| compound | space group | case | theory | remark | result |
|---|---|---|---|---|---|
| bond-breaking step CH3CH(CH3)OH* → CH3CH(CH3)O* + hydrogen adatom on rhodium (111) with a preadsorbed CO density of 9.9 nm⁻² | - | 1.01 nm² cell | optB88-vdW//rev-vdW-DF2 | the same calculation in rev-vdW-DF2 missed its lab check on clean surfaces' barriers | activation barrier from the adsorbed reactant 1.44 eV; energy of the transition state relative to the gas-phase reactant 0.55 eV; energy of the transition state less that on the clean surface, both relative to the gas 0.61 eV |
| O interstitial in amorphous In-Ga-Zn-O (In:Ga:Zn = 2:1:2) | - | at a site where it rests at charge 0 as a peroxide ion, with O bonded to Zn at 2.10 Å, In at 2.20 Å, In at 2.21 Å, and O bonded to In at 2.28 Å, In at 2.41 Å, In at 2.51 Å, Fermi level at the conduction band minimum, against ½O2 | HSE06 (relaxed in HSE06) | a learned potential made the glass; not checked against measurements, and a related check on crystals missed; one site in one model | formation energy (charge 0) 0.93 eV; formation energy (charge -1) 0.40 eV; formation energy (charge -2) -0.90 eV |
| clean a-InGaZnO4 slab | - | reaction NH3 → NH2* + H* (dissociative adsorption), 1.16 nm² cell | r²SCAN+rVV10 | this method missed its lab check on barriers; one patch of a glass that a learned potential made | activation barrier (from the adsorbed state) 0.83 eV; transition-state energy (relative to the separated reactants) -0.83 eV; reverse barrier 0.58 eV |
| amorphous In-Ga-Zn oxide (In:Ga:Zn = 1:3:6) | - | Zn atom (bonded to 3 O at 1.86 to 2.01 Å), defect-free, quenched sample 1 | HSE06 on r²SCAN geometries | such values missed their lab check; a learned potential made the glass | quadrupole coupling C_Q of ⁶⁷Zn 45.8 MHz |
| aluminium nitride (AlN) | P6_3mc | mode I cleavage on (11-20), wurtzite structure, cut between atomic planes 1.55 Å apart, with Al and N outermost on both sides | r²SCAN | - | traction (at a rigid opening of 1.05 Å) 31.6 GPa; traction (at a rigid opening of 1.4 Å) 20.0 GPa; traction (at a rigid opening of 1.9 Å) 9.24 GPa; traction (at a rigid opening of 2.6 Å) 3.11 GPa; traction (at a rigid opening of 3.6 Å) 0.68 GPa |
| bare Ru(0001) | - | reaction Hf(NMe2)4 → Hf(NMe2)3* + NMe2* (Hf(NMe2)4 = tetrakis(dimethylamido)hafnium) at a full inhibitor layer of methanesulfonic acid (bound by MeSO3H → CH3SO3* + ½ H2; 5.7 per nm²), less one molecule per cell,, 1.57 nm² cell | r²SCAN+rVV10 | not checked against measurements; from a constrained structure, not a true saddle | transition-state energy (relative to the separated reactants) 3.48 eV; activation barrier (from the adsorbed state) 4.86 eV; shift of the transition-state energy by the inhibitor (inhibited less uninhibited surface, each at its best site) 6.68 eV |
| aqueous reaction of the OH⁻ ion with Hf(OH)3-NH2 (a model cluster for the oxidised surface of hafnium nitride) that breaks the Hf–N bond | - | 3 further explicit waters, etchant at 1 mol/L, hydrolysis | DLPNO-CCSD(T)/CBS//B3LYP-D4 plus ωB97M-V/SMD solvation | this method missed its lab check; includes the metal's uptake of water; the metal may hold too few waters | Gibbs energy of the reactant complex relative to the separated reactants (25 °C) -142.6 kJ/mol; Gibbs energy of the transition state relative to the separated reactants (Hf-N breaks, 25 °C) -92.5 kJ/mol; Gibbs energy of the product complex relative to the separated reactants (25 °C) -125.8 kJ/mol |
| 5L WSe2 (AbA/CaC/AbA/CaC/AbA stacking) | - | sites lettered from the bottom, anions in capitals | r²SCAN+rVV10 | not checked against measurements | conduction band minimum relative to the vacuum above (at 0.56 of the way from Γ to K) -3.836 eV; share of the conduction band minimum on layer 1 from the bottom 8 %; share of the conduction band minimum on layer 2 from the bottom 27 %; share of the conduction band minimum on layer 3 from the bottom 29 %; share of the conduction band minimum on layer 4 from the bottom 27 %; share of the conduction band minimum on layer 5 from the bottom 8 % |
| gas-phase ion-pair formation e⁻ + HfCp2F2 → HfCpF2⁺ + Cp⁻ + e⁻ | - | - | PBE0-D3(BJ)//ωB97X-D3(BJ) | not checked against measurements | thermochemical threshold energy at 0 K 8.88 eV |
| amorphous In-Ga-Zn-O (In:Ga:Zn = 5:1:3) | - | O atom (neighbours Zn at 2.08 Å (which has 4 O), In at 2.14 Å (5 O), In at 2.15 Å (5 O), In at 2.28 Å (6 O); 2.69 Å from the defect) at an O vacancy (charge 0; the missing O was bonded to 2 In and 2 Zn; nearest metals In at 1.4 Å, Zn at 1.8 Å, Zn at 2.6 Å, In at 2.6 Å and Zn at 3.1 Å), 1 eV broadening, energy scale calibrated to ZnO's measured peak | r²SCAN with a full core hole | such values missed their lab check; a learned potential made the glass | onset of the O K-edge absorption (where the cross-section reaches 0.25 Mb) 531.52 eV; centroid of the O K-edge absorption (over 528 to 548 eV) 538.08 eV; peak energy of the O K-edge absorption (1st of 3 peaks) 533.2 eV; peak energy of the O K-edge absorption (2nd of 3 peaks) 535.8 eV; peak energy of the O K-edge absorption (3rd of 3 peaks) 539.6 eV |
| gas-phase dissociative electron attachment e⁻ + BEtCl2 → BCl2 + C2H5⁻ | - | - | PBE0-D3(BJ)//ωB97X-D3(BJ) | not checked against measurements | thermochemical threshold energy at 0 K 4.63 eV |
| cubic ZnO (110) slab model (rock salt, Fm-3m, 7 cation layers, no substrate) | - | bare | r²SCAN+rVV10 | this method missed its lab check; it may have no barrier to the lower form; only metastable | change from the bulk in the spacing between cation layers 1 and 2 (counted from the surface, mean of both faces) -13.9 %; change from the bulk in the spacing between cation layers 2 and 3 (counted from the surface, mean of both faces) 7.8 %; change from the bulk in the spacing between cation layers 3 and 4 (counted from the surface, mean of both faces) -1.8 % |
| the transition state of the gas-phase reaction HF + Si(NH2)4 → NH3 + SiF(NH2)3 | - | singlet path; second reactant: a molecular model of an amino group; surface modeled: silicon nitride | ωB97X-D3(BJ) | - | Si-F distance (forming bond) 2.31 Å; Si-F Mayer bond order (forming bond) 0.30 |
| two-atom system of uncharged Ar and Nb in free space | - | lowest electronic state found, relative to the separate atoms | scalar-relativistic r²SCAN | not checked against measurements | interaction energy (0.25 Å apart) 7997.4 eV; interaction energy (0.3 Å apart) 5267.0 eV; interaction energy (0.35 Å apart) 3675.8 eV; interaction energy (0.4 Å apart) 2581.9 eV; interaction energy (0.45 Å apart) 1837.1 eV; interaction energy (0.5 Å apart) 1348.2 eV |
| β-carborundum | - | Fe_Si center, neutral | PBEsol (partly with r²SCAN force constants) + T-matrix and Boltzmann transport | the same calculation in r2SCAN missed its lab check; may not be converged in the phonon mesh; from a small supercell, whose images affect the defect strongly | threshold defect concentration (lowering the lattice thermal conductivity at 300 K by 10%) 7e+18 cm⁻³; threshold defect concentration (lowering the lattice thermal conductivity at 300 K by 50%) 1.4e+20 cm⁻³ |
| Si–Si bond hydrolysis by liquid water at the (100)-like Si(OH)2-Si edge site of the H-terminated Si10 cage cluster | - | 3 further explicit waters, in pure water, direct path with no adduct | ωB97M-V/SMD//B3LYP-D4 | this method missed its lab check | Gibbs energy barrier at 25 °C (largest rise from the reactants or any minimum reached first) 66.1 kJ/mol; log10 of the Eyring rate per bond in s⁻¹ (25 °C, in pure water) 1.2 |
| amorphous Si3N4 with 4.3 NH2 and 4.3 NH per nm² | - | reaction N-H* + Hf(NMe2)4 → N-Hf(NMe2)3* + HNMe2 (Hf(NMe2)4 = tetrakis(dimethylamido)hafnium), 1.16 nm² cell, gas at 10 Pa | transition-state theory on HSE06-D3(BJ)//r²SCAN+rVV10 | r2SCAN+rVV10 missed its lab check on sticking probabilities; crowded by its periodic images; includes a surface proton's move; its edge-sharing tetrahedra may be unusually reactive; one patch of a glass that a learned potential made; the slab has a lower form | log10 of the reverse rate constant in s⁻¹ (250 °C) 12.7 |
| w-AlN:Nd with Nd at 33.3% of cation sites | - | stress-free, one quasi-random Al32Nd16N48 cell | GGA-PBEsol | - | longitudinal sound speed along c at open circuit 6.89 km/s |
| hydroxylated monoclinic ZrO2(-111) surface (4.5 bridging OH/nm²) | - | Hf atom (bonded to 4 Cl, and to 2 O of the surface) of intact adsorbed HfCl4, coverage 0.75 per nm² | HSE06 ΔSCF on r²SCAN+rVV10 geometries | not checked against measurements; a bond of the surface opens; less sure for a transition metal in a compound | core-level Hf 4f7/2 binding-energy shift (relative to Hf bonded to 4 Cl in gaseous HfCl4) -2.51 eV |
| Cu/Cu(111), single adatom at an A-type step with alternating Cu and Sb edge atoms | - | - | RPBE | the adatom is metastable, as it's lower once it enters or rearranges the surface; the added element's arrangement is assumed | energy at the step's foot relative to the terrace -0.386 eV |
| diamond(111), with one H on each top C atom | - | - | HSE06+D3(BJ)//r²SCAN+rVV10 | a thin slab's edges, which may be those of its other face | valence band maximum relative to the vacuum level -4.24 eV; conduction band minimum relative to the vacuum level -0.72 eV |
| amorphous In-Ga-Zn-O (In:Ga:Zn = 1:3:2) | - | O atom (bonded to 1 In and 2 Ga; 3.38 Å from the defect) at an O vacancy (charge +2; the missing O was bonded to 2 In, 1 Ga and 1 Zn; nearest metals Ga at 2.1 Å, In at 2.3 Å, Zn at 2.5 Å, In at 2.7 Å and Ga at 3.6 Å) | LAK on r²SCAN geometries | such values missed their lab check; a learned potential made the glass; includes a lasting rearrangement of the glass | quadrupole coupling C_Q of ¹⁷O 4.11 MHz |
| the reaction HN(CH3)2* → CH3NHCH2* + H* on Si-terminated MnP-type RhSi(011) (axes b < a < c) | - | - | r²SCAN+rVV10//rev-vdW-DF2 | the same calculation in rev-vdW-DF2 missed its lab check | activation barrier from the adsorbed reactant 1.51 eV; energy of the transition state relative to the gas-phase reactant -0.28 eV |
| nickel monosilicide (NiSi) | Pnma | sulfur hopping between interstitial positions, at rest S takes a site of Ni and pushes that atom out, in the fastest direction, along [010] | r²SCAN + harmonic transition-state theory | not checked against measurements; the small cell strains the saddle, raising its energy; the barrier within one plane is at rougher settings; one saddle of the network is mostly a move of host atoms, with an assumed prefactor; an unconverged hop may be higher; a lower path may have been missed; most of the impurity would be trapped at vacancies, so a measured diffusivity would be lower | log10 of the diffusivity in m²/s (100 °C) -26.0; log10 of the diffusivity in m²/s (400 °C) -17.5; log10 of the diffusivity in m²/s (800 °C) -13.5; activation energy of diffusion (Arrhenius slope at 400 °C) 1.42 eV; log10 of the diffusion prefactor D0 in m²/s (400 °C) -6.9 |